First-principles data

1. Ta solute at the Σ5(310)[001] STGB in fcc Cu, on a Cu site at a distance of 3.3 Å from the grain boundary plane, 1 solute atom per 0.81 nm² of boundary: r²SCAN (remark: this method missed its lab check) energy of the segregated solute minus that of the solute on a substitutional site in bulk Cu -0.14 eV